Sc2Ni2Zn, (010) surface slab, thickness ≈ 8 Å, indices referred to the ordered cell by HISS -> work function 3.34 eV
orthorhombic In4PAs3 (100) surface (Pmn21), 8.5 Å thick by r²SCAN -> computed smallest direct gap 1.269 eV